Computed values

With G0W0 from r2SCAN, we obtain for K11InP4O16 (P1, triclinic) a computed minimum direct G0W0 band gap without excitonic effects of 6.45 eV.
With G0W0 from r2SCAN, we obtain for InSr2Li3O4 (R3m, rhombohedral) (gap: G0W0) a computed minimum direct G0W0 band gap without excitonic effects of 2.76 eV.